First-principles data

r2SCAN run on BaF3 (space group Pmmn) finished: one-dimensional r.m.s. amplitude of vibration of barium atoms at 298 K = 0.101 angstrom, one-dimensional r.m.s. amplitude of vibration of fluorine atoms at 298 K = 0.166 angstrom
r2SCAN+U run on CuFeIrO6 (space group C2/c) finished: Ir-site V_zz = 13.9 ×10²¹ V/m², asymmetry parameter of the electric field gradient at Ir = 0.57, absolute value of eQV_zz/h at the iridium nucleus = 275 MHz, frequency of the uppermost Ir NQR line = 144 MHz